Calculated properties

wolframite-type InVO4 by r2SCAN+rVV10 → energy of formation -2.28 eV/atom
Ge15 Ni16 Te1 in Pm, monoclinic by DFT-r2SCAN → energy of formation -0.20 eV/atom
Al2 Ca1 La2 Li4 N6 in C2/m, monoclinic by DFT-HSE06 → energy of formation -1.02 eV/atom
Al5SbSi2Te4 in C2/m by r2SCAN+D4 → energy of formation -0.29 eV/atom
HfAuGa intermetallic in F-43m, cubic by PBE0 → energy of formation -0.56 eV/atom
Al7 N6 O2 Rb1 in Cmc2_1, orthorhombic by r2SCAN+rVV10 → energy of formation -1.91 eV/atom
SrCu9Al4 in I4/mcm by DFT-r2SCAN → energy of formation -0.25 eV/atom
CdPdHf2O7 in Cmcm by r2SCAN+rVV10 → energy of formation -2.49 eV/atom
magnesium beryllium boride (MgBeB8) in Pmn2_1, orthorhombic by DFT-r2SCAN → energy of formation 0.02 eV/atom
yttrium zirconium niobium carbide (Y4Zr3Nb4C8) in C2/m, monoclinic by DFT-r2SCAN → energy of formation -0.60 eV/atom
hafnium niobium tin carbide (Hf5Nb13Sn8C12) in P2/m, monoclinic by DFT-r2SCAN → energy of formation -0.60 eV/atom
hafnium boride (HfB12) in Fm-3m, cubic by DFT-r2SCAN → energy of formation -0.20 eV/atom
titanium copper gold silicide (Ti2CuAuSi2) in Pmc2_1, orthorhombic by DFT-r2SCAN → energy of formation -0.53 eV/atom
Ca1 Ge1 Lu2 Rh2 Si2 in Cmcm, orthorhombic by DFT-r2SCAN → energy of formation -1.00 eV/atom
Ca3Ga2 in P42/mnm by DFT-r2SCAN → energy of formation -0.42 eV/atom
calcium magnesium oxide (Ca6MgO7) in R-3m, rhombohedral by DFT-r2SCAN → energy of formation -3.15 eV/atom
zinc hafnium oxide (ZnHfO3) in R3c, rhombohedral by DFT-r2SCAN → energy of formation -2.87 eV/atom
Ba2PdAl2Si3S12 in I4/mcm by DFT-r2SCAN → energy of formation -1.24 eV/atom
Mo3S7Br4 in R-3m by r2SCAN+D4 → energy of formation -0.69 eV/atom
Rb11Cu4Nb5Te20 in P1 by r2SCAN+rVV10 → energy of formation -0.79 eV/atom
zinc aluminum selenide (Zn2Al2Se5) in Cmc2_1, orthorhombic by DFT-r2SCAN → energy of formation -0.93 eV/atom
Hg2CdBe3Te6 in Fdd2 by r2SCAN+rVV10 → energy of formation -0.36 eV/atom
PrBr2Cl in P21/m by r2SCAN+rVV10 → energy of formation -2.39 eV/atom
copper iron indium selenide (Cu2FeInSe4) in I-42m, tetragonal by r2SCAN+rVV10 → energy of formation -0.42 eV/atom